{"formula": "clean Si(001)-(2×1) whose top two atomic layers are Ge", "case": "neutral As atom on Si's site, surface cell area 2.36 nm²", "xc": "HSE06-D3(BJ)//r²SCAN+rVV10", "remark": "r2SCAN+rVV10 missed its lab check; the reference has a trapped carrier, so it depends on that one's depth", "energy change on moving the atom from the ninth to the third layer, between dimer rows [eV]": -0.21, "segregation energy from the ninth to the third atomic layer (under a dimer row), negative if favourable [eV]": -0.49, "segregation energy from layer 9 to layer 4 (between dimer rows), negative if favorable [eV]": -0.19, "E(layer 6) − E(layer 9) [eV]": -0.16}